Calculated properties

Within r2SCAN on HSE06 geometries, the F_{O}–F_{O} pair in sinoite (disilicon dinitride oxide) (charge -1, spin 1/2, about Cs symmetry, nucleus: O with 2 Si at 1.63 to 1.64 Å, 3.86 Å from the atom with the most spin, mean of 2 alike) (remark: this charge is never the stable one) is found to have a quadrupole coupling eQVzz/h of ¹⁷O of -5.34 MHz and a net spin on the atom (in its Voronoi cell) of 0.002 electrons.
a single Hf adatom on Al(100) was studied in transition-state theory on PBEsol with r2SCAN+rVV10's prefactor (remark: the same calculation in r2SCAN+rVV10 missed its lab check on barriers; the prefactor is assumed, and may be tenfold off; only a scale, as the barrier is under 3 kT), where its rate per path of exchange with a surface atom (400 °C) equals 1.5e+11 s⁻¹.
Within r2SCAN+rVV10, the ligand transfer F* + B(CH3)3 → CH3* + BF(CH3)2, which hands CH3 to a top Ga atom (originally bonded to 5 F) on five-coordinate site of GaF3(01-12) (2.01 nm² cell) (remark: not checked against measurements) is found to have an energy of the most strongly bound state found (relative to the separated reactants) of -1.54 eV and a reaction energy (from the most strongly bound state found to the separated products) of 1.52 eV.
Within PBEsol on HSE06 geometries, S on As's site next to a vacancy of Ga in zinc-blende GaAs (F-43m) (charge 0, spin 1, about Cs symmetry, nucleus: As with 4 Ga at 2.45 to 2.48 Å, 4.09 Å from the atom with the most spin, mean of 2 alike) (remark: the ground state is unsure; the isotropic part lacks core polarization; in a test radical the isotropic part was over 25% off the all-electron value) is found to have an isotropic ⁷⁵As hyperfine coupling a of 7.31 MHz and an axial ⁷⁵As hyperfine coupling b (A∥ = a + 2b) of 8.10 MHz.
Within DFT-r2SCAN, platinum dialuminide (PtAl2) (Fm-3m, cubic) (fluorite-type structure, in compression along [111], other stresses relaxed) is found to have a distance between the Al-Al neighbours that the load stretches most (at 0% compressive strain) of 2.949 Å, a distance between the Al-Al neighbours that the load stretches most (at 0.8% compressive strain) of 2.960 Å, a distance between the Al-Al neighbours that the load stretches most (at 2% compressive strain) of 2.977 Å, a distance between the Al-Al neighbours that the load stretches most (at 4% compressive strain) of 3.005 Å and a distance between the Al-Al neighbours that the load stretches most (at 6% compressive strain) of 3.033 Å.
The band of the O-H stretch of OH bonded to Ga and Si (one mode per cell) at the reacting site after the step Ga-O-H* + HfCl4 → Ga-O-HfCl3* + HCl (earlier: GaMe3 binds at O-H and loses Me as CH4, then H2O replaces the grafted group's Me with OH, releasing CH4 (twice)) on low-cristobalite SiO2(101) (single-silanol coverage: 4.9 nm⁻²) (1.6 nm² cell) was studied in r2SCAN+rVV10 (remark: such values missed their lab check in r2SCAN+rVV10; the product may have lower forms), where its harmonic wavenumber equals 3724 cm-1, its anharmonic wavenumber (Morse estimate) equals 3535 cm-1 and its harmonic wavenumber with D in place of H equals 2711 cm-1.
Within G0W0@ωB97X-D3(BJ)//ωB97X-D3(BJ), gaseous IrMeF3 (name: trifluoro(methyl)iridium) (remark: not checked against measurements; a ground state's spin is unsure) is found to have a binding energy of occupied level 19 (counted from the highest, with levels of like energy grouped) of 16.7 eV, a binding energy of occupied level 20 (counted from the highest, with levels of like energy grouped) of 17.1 eV, a binding energy of occupied level 21 (counted from the highest, with levels of like energy grouped) of 17.9 eV, a binding energy of occupied level 22 (counted from the highest, with levels of like energy grouped) of 18.1 eV, a binding energy of occupied level 23 (counted from the highest, with levels of like energy grouped) of 18.6 eV and a binding energy of occupied level 24 (counted from the highest, with levels of like energy grouped) of 23.5 eV.
Within r2SCAN molecular dynamics, one impact of a neutral 5 eV F atom on unsupported monolayer graphene (incident along the normal, aimed at a point 0.1 Å from the highest C atom, on a line that passes 0.10 Å from C at the top and 1.36 Å from C at the top, slab at 0 K, depths below the host's highest atom, negative above it) (remark: the total energy wasn't well conserved; one trajectory, not a mean) is found to have a gain in potential energy (at 94.6 fs) of 2.58 eV.
A C atom (bonded to 3 H and C; 4.2 Å above the adsorbate-free surface's top heavy atom) of intact adsorbed ZnEt2 on bare W(110) (coverage 0.88 per nm²) was studied in RPBE ΔSCF on r2SCAN+rVV10 geometries (remark: its lab check passed, but had no case like this; at best metastable, as a reacted form is lower; a charge-transfer final state, so the main line may lie higher), where its core-level C 1s binding energy (from the Fermi level, calibrated to one measured line) equals 284.38 eV.
Within HISS, interstitial-type In defect near the boundary of non-crystalline Al2O3 on non-crystalline InGaZn4O7 (4.6 Å into the amorphous Al2O3 from interface 1, bonded to 5 O at charge +3, bonded to 1 Al + 3 O at charge +1, Fermi level at the VBM of amorphous InGaZn4O7, against tetragonal In) (remark: one site in one model; includes a wider rearrangement of the stack; not converged with the cell's size; a hybrid's energy for a metal is a doubtful reference; not checked against measurements) is found to have a formation energy (charge +3) of -8.31 eV.
Within LDA on PBEsol geometries, randomly distributed substitutional Si on Al sites in Ir-Al compound IrAl (Pm-3m, cubic) (6.1 per 100 lattice sites, or 12% of the Al sites) (remark: a cell changed shape, which a film might not allow) is found to have a density of states at the Fermi level of 0.28 states/(eV atom).
The C_{Si}–Ge_{Si} pair in β-silicon nitride (charge +1, spin 1/2, about C1 symmetry, nucleus: Si with 4 N at 1.73 Å, 1.73 Å from the atom with the most spin) was studied in r2SCAN on HSE06 geometries (remark: the isotropic part lacks core polarization), where its isotropic ²⁹Si hyperfine coupling a equals 32.0 MHz and its axial ²⁹Si hyperfine coupling b (A∥ = a + 2b) equals 0.46 MHz.
A Hf atom (bonded to 5 O at 1.89 to 2.37 Å; 1.7 Å from the defect's centre; 0.5 Å into the amorphous HfO2 from the interface) at an O vacancy (charge 0; 0.5 Å into the amorphous HfO2 from the interface) in a stack of a-HfO2 on a-Al2O3 was studied in r2SCAN ΔSCF on HSE06 geometries (remark: atoms' shifts narrowly missed their lab check; one small model of the interface; the frozen core made Hf's shifts 21% too large in test molecules), where its core-level Hf 4f binding-energy shift (relative to the mean line inside the amorphous HfO2 without the defect) equals -0.39 eV.
Within DFT-r2SCAN, an added N atom (bonded to 4 W at 1.90 to 2.17 Å; in the electrode's outer plane that the polarization points towards) at interstitial N (in the electrode's outer plane that the polarization points towards) in a stack of W(001)/o-Hf0.5Zr0.5O2/W(001) heterostructure with excess O at an areal density of 6.0 nm⁻² (remark: one small model of the interface; the stack has a lower, rebuilt form; atoms move off their sites) is found to have a Bader charge of N (ground state) of -1.50 e.
A surface O atom (bonded to H and 2 Al, and to Ga of the adsorbate; 0.1 Å above the adsorbate-free surface's top heavy atom) beside the adsorbed product of the step O-H* + O-GaEt2* → (O)2GaEt* + C2H6 (earlier: GaEt3 binds at O-H and loses Et as C2H6) on hydroxylated α-Al2O3(0001), with 15.3 bridging OH per nm² (coverage 0.73 per nm²) was studied in PBEsol ΔSCF on r2SCAN+rVV10 geometries (remark: its lab check passed, but had no case like this; the product may have lower forms), where its core-level O 1s binding energy (from the vacuum level of the adsorbate-free surface, calibrated to one measured line) equals 536.74 eV and its core-level O 1s binding-energy shift (relative to the substrate's own line) equals 2.40 eV.
the CO* → C* + O* step on the Al/Co-terminated CoAl(110) surface at a CO precoverage of 6.6 per nm² (0.91 nm² cell) was studied in harmonic transition-state theory on optB88-vdW//rev-vdW-DF2 (remark: the same calculation in rev-vdW-DF2 missed its lab check on clean surfaces' barriers; the layer rearranges into a higher form than its reference, and a lower one may exist), where its log10 of the forward rate constant in s⁻¹ (200 °C) equals -6.3, its log10 of the forward rate constant in s⁻¹ (300 °C) equals -3.1, its log10 of the forward rate constant in s⁻¹ (400 °C) equals -0.9 and its log10 of the backward rate constant in s⁻¹ (300 °C, per site at unit coverages) equals -3.5.
Within DFT-r2SCAN, an O atom (bonded to 1 In and 2 Ga; 2.99 Å from the defect) at an O vacancy holding one H (charge +1; as H on metal; the missing O was bonded to 1 In and 2 Ga; nearest metals Ga at 1.8 Å, In at 2.3 Å, Ga at 3.0 Å, Ga at 3.6 Å and Ga at 3.7 Å) in amorphous In-Ga oxide (In:Ga = 1:5) (remark: not checked against measurements; a learned potential made the glass; includes a lasting rearrangement of the glass; without the cell's charged background, about 0.2 eV higher per unit of positive charge; with the core hole its sign may differ) is found to have an initial-state O 1s binding-energy shift (relative to its element's mean in the defect-free film) of -0.11 eV and an initial-state O 1s binding-energy shift (relative to the same atom without the defect) of 0.06 eV.
an Mo atom inserted into amorphous TeO2 (charge +5, mean over cells' lowest sites) was studied in DFT-r2SCAN (remark: this method missed its lab check; a learned potential made the glass), where its distance from Mo to its nearest atom equals 1.73 Å.
an O vacancy near the interface of nitrided SiO2 on Si0.75Ge0.25(110) strained to Si (0.6 Å into the amorphous SiO2 from interface 1, at a site bonded to 2 Si, Fermi level at the VBM of Si0.75Ge0.25, against O2 molecules) was studied in HISS (remark: one site in one model; not checked against measurements), where its formation energy (charge 0) equals 4.57 eV.
the elementary step CH3C(CH2)(CH3)N* → CH3C(CH2)CH3* + N* on the N-precovered (14.8 per nm²) Si-terminated Mo3Si(110) surface (1.35 nm² cell) was studied in optB88-vdW//rev-vdW-DF2 (remark: the same calculation in rev-vdW-DF2 missed its lab check on clean surfaces' barriers; the surface itself rearranges; the layer rearranges into a lower form than its reference; the layer has a lower arrangement that the search missed; counts from the reactant's rearranged layer; the top may be too high, as its layer is in a higher form than the reactant's; may include a further rebuilding of the surface; no saddle, and the path may rise further), where its energy of the proposed path's top above the adsorbed reactant equals 1.70 eV and its energy of the proposed path's top above the separately adsorbed products equals 0.17 eV.
Within DFT-r2SCAN, vanadium trialuminide (VAl3) (I4/mmm, tetragonal) (D022 structure, in shear on (001) along [010], other stresses relaxed) (remark: past the first instability in r2SCAN) is found to have a strain energy (at 24.5% shear strain) of 252.9 meV/atom, a strain energy (at 26.8% shear strain) of 288.6 meV/atom, a strain energy (at 28% shear strain) of 307.7 meV/atom and a strain energy (at 29.8% shear strain) of 332.1 meV/atom.
A Zn atom (bonded to 4 O; 3.76 Å from the defect) at an O vacancy (charge +2; the missing O was bonded to 1 Ga and 2 Zn; nearest metals Zn at 1.9 Å, Ga at 2.4 Å, Zn at 2.4 Å, Ga at 2.7 Å and Zn at 2.8 Å) in amorphous Ga-Zn oxide (Ga:Zn = 1:1) was studied in DFT-r2SCAN (remark: not checked against measurements; a learned potential made the glass; without the cell's charged background, about 0.2 eV higher per unit of positive charge; with the core hole its sign may differ), where its initial-state Zn 1s binding-energy shift (relative to its element's mean in the defect-free film) equals 0.41 eV and its initial-state Zn 1s binding-energy shift (relative to the same atom without the defect) equals 0.37 eV.
the aqueous cleavage of the Si-N bond of SiF2-NH in the ring SiF2NH(SiH2NH) (a cluster model of silicon nitride) by OH⁻ (3 further explicit waters, etchant at 1 mol/L, associative path) was studied in LC-ωPBE-D3(BJ)/SMD//B3LYP-D4 (remark: this method missed its lab check; ωB97M-V's Si-N barriers are far below those from measured etch rates), where its Gibbs energy barrier at 25 °C (largest rise from the reactants or any minimum reached first) equals 42.8 kJ/mol and its log10 of the Eyring rate per bond in s⁻¹ (25 °C, 1 mol/L of etchant) equals 5.3.
Within HSE06-D3(BJ)//r2SCAN+rVV10, the etch step SF4(g) → F (on 1 Ni) + SF3 (on 2 Ni and 1 O), with the surface's Ni-O parted (SF4 breaking its S-F bond) on bare NiO(100) (1.38 nm² cell) (remark: not checked against measurements; no Hubbard U) is found to have a reaction energy (from the separated reactants to the product) of -0.45 eV.
Within DFT-HSE06, the Be_{Al}–S_{N} pair in wurtzite aluminum nitride (P63mc, hexagonal) (charge +1, spin 1/2, about Cs symmetry, nucleus: Al with 4 N at 1.89 to 1.90 Å, 1.9 Å from the atom with the most spin) (remark: the isotropic part lacks core polarization) is found to have a principal ²⁷Al hyperfine value (smallest in size) of -25.4 MHz, a principal ²⁷Al hyperfine value (middle in size) of -27.5 MHz and a principal ²⁷Al hyperfine value (largest in size) of -28.2 MHz.
The point defect Rh_{Mg} in ordered Mg0.25Zn0.75Se (P-43m, cubic) (an ordered alloy) was studied in DFT-r2SCAN (remark: the spin is unsure), where its local moment on the Rh atom (charge 0, in its PAW sphere) equals 1.90 μB and its local moment on the Rh atom (charge -1, in its PAW sphere) equals 1.46 μB.
The Vac_{Ga}–H_{i} pair in zinc blende gallium phosphide (charge -1, spin 1/2, about Cs symmetry, nucleus: Ga with 4 P at 2.35 to 2.38 Å, 2.35 Å from the atom with the most spin) was studied in DFT-HSE06 (remark: the isotropic part lacks core polarization), where its isotropic ⁶⁹Ga hyperfine coupling a equals -54.0 MHz and its axial ⁶⁹Ga hyperfine coupling b (A∥ = a + 2b) equals -1.46 MHz.
A freestanding 3.11-nm-thick (110)-oriented thin film of copper dialuminide (CuAl2) (I4/mcm, tetragonal) (29 atomic layers, both faces Al-terminated and cut 1.35 Å above the next Al layer, with 4.9 N atoms/nm² adsorbed in an ordered layer on the top face, 300 K, current along [001], by projection on atomic spheres) was studied in DFT-r2SCAN, where its share of the ballistic conductance (layer 18 from the top, Al) equals 1.6 %, its share of the ballistic conductance (layer 19 from the top, Cu) equals 8.4 %, its share of the ballistic conductance (layer 20 from the top, Al) equals 1.6 %, its share of the ballistic conductance (layer 21 from the top, Al) equals 3.2 %, its share of the ballistic conductance (layer 22 from the top, Al) equals 1.6 % and its share of the ballistic conductance (layer 23 from the top, Cu) equals 7.9 %.
Within r2SCAN ΔSCF, a Hf atom (bonded to 4 O at 2.00 to 2.17 Å, 1 H at 2.24 Å and 1 Ti at 2.96 Å; bonded to the added H; 2.8 Å into the orthorhombic Hf0.5Zr0.5O2 from the electrode's outer plane that the polarization points away from) at interstitial H (1.8 Å into the orthorhombic Hf0.5Zr0.5O2 from the electrode's outer plane that the polarization points away from) in a stack of o-phase Hf0.5Zr0.5O2 MIM stack with TiN(111) as both electrodes (remark: atoms' shifts narrowly missed their lab check; one small model of the interface; the stack's own moments are left out; without the defect, a final state screened by an electron from the metal, up to 1 eV under the poorly screened one; a final state screened by an electron from the metal, up to 1 eV under the poorly screened one; the frozen core made Hf's shifts 21% too large in test molecules) is found to have a core-level Hf 4f binding-energy shift (relative to the same atom without the defect) of -0.02 eV.
Within optB88-vdW//rev-vdW-DF2, cleavage of SiH4* into SiH3* + H* on a tetragonal MoSi2(112) slab terminated by Si and pre-covered by 9.7 CO per nm² (1.24 nm² cell) (remark: the same calculation in rev-vdW-DF2 missed its lab check on clean surfaces' barriers; the layer has a lower arrangement that the search missed; the surface itself rearranges; may include a further rebuilding of the surface; the top lies below the separated reactants or products) is found to have an energy of the transition state relative to the gas-phase reactant of 0.59 eV.
Within DFT-r2SCAN, an O atom (bonded to 1 In and 3 Zn; 3.32 Å from the defect) at interstitial H (charge +1; as a hydroxyl; nearest metals In at 2.4 Å, Zn at 2.4 Å, In at 2.7 Å, Zn at 2.7 Å and In at 2.7 Å) in amorphous In-Zn-O with In:Zn = 1:1 (remark: not checked against measurements; a learned potential made the glass; without the cell's charged background, about 0.2 eV higher per unit of positive charge; with the core hole its sign may differ) is found to have an initial-state O 1s binding-energy shift (relative to its element's mean in the defect-free film) of 0.07 eV and an initial-state O 1s binding-energy shift (relative to the same atom without the defect) of 0.00 eV.
the Σ59 (553)[1-10] symmetric tilt grain boundary in fcc Cu (pulled along its normal at 0 K with the lateral lattice held, 50-site bicrystal 2.5 Å across at its narrowest with boundaries 12 Å apart, 450 eV cutoff) was studied in DFT-r2SCAN (remark: not checked against measurements), where its last normal stress before it first gives way equals 9.7 GPa.